ScZrCu2Ga2 [P-6m2] by BEEF-vdW → V/N 17.0 A^3/atom
GaAsS4 [I-4] by PBEsol → electron band mass 0.69 m₀